With r²SCAN+rVV10, we obtain for an isolated Mo adatom on Cu(111) under 1.5% biaxial tensile strain (remark: not checked against measurements) an Ed (hopping, easiest direction) of 0.024 eV.